Simulation summary

unimolecular decomposition of WHCl4(g) to WCl4(g) and H(g) by PBE0-D3(BJ)//ωB97X-D3(BJ) (remark: not checked against measurements) => bond dissociation energy at 0 K 1.83 eV
gas-phase dissociation IrCp(CO)(NH3) → Ir(CO)(NH3) + Cp by B2GP-PLYP-D3(BJ)//ωB97X-D3(BJ) (remark: not checked against measurements) => bond dissociation energy at 0 K 3.14 eV